compound & space group & theory & incompressibility [GPa] \\
\hline
tetragonal Al2VNb & P4/mmm & r²SCAN & 143 \\
monoclinic CuCsO & P21/c & r2SCAN+U & 26 \\
cubic Y3SiC & Pm-3m & r²SCAN & 90 \\
cubic TiHfBa2O6 & Fm-3m & r²SCAN & 176 \\